* Mg<sub>5</sub>PdAg<sub>4</sub> [P4/mmm]: DFT-r2SCAN unscreened plasma energy ħω_pl 8.0 eV, RMS Fermi speed 1.20 ×10⁶ m/s, N_↑(E<sub>F</sub>) + N_↓(E<sub>F</sub>) 0.29 per eV per atom, dimensionless electron–phonon coupling (EPC) strength λ 0.24, transport EPC parameter 0.26, energy below which phonons contribute 50% of the transport coupling constant λ<sub>tr</sub> 9.9 meV
* Ba<sub>3</sub>Ge<sub>5</sub> [Cmcm]: DFT-r2SCAN unscreened plasma energy ħω_pl 2.2 eV, RMS Fermi speed 0.36 ×10⁶ m/s, N_↑(E<sub>F</sub>) + N_↓(E<sub>F</sub>) 0.43 per eV per atom, dimensionless electron–phonon coupling (EPC) strength λ 0.49, transport EPC parameter 0.50, energy below which phonons contribute 50% of the transport coupling constant λ<sub>tr</sub> 12 meV